PBEsol+DMFT run on Fe3MoAl2 in P3m1 finished: highest long-lived on-site d-electron moment in the paramagnetic (PM) phase = 1.900 μ_B, maximum instantaneous local moment of a d shell = 2.356 μ_B
DFT (r2SCAN) run on Sn2Ge7Si3 in P3m1, sheared by +3% between the [1-100] and [11-20] axes finished: lowest zone-centre optic mode frequency (negative when imaginary) = 38.00 cm-1
SCAN run on Si7C in Pmm2, uniaxial strain ∥ [010]: -2.4% finished: calculated band-gap energy = 0.00 eV
GW (G₀W₀@r2SCAN) run on bismuthinite (Bi2S3) in Pnma, +0.75% biaxial strain in the (100) plane finished: calculated band-gap energy = 1.87 eV; vs measured: unstrained Bi2S3 (Pnma): band gap = 1.3 eV (298 K)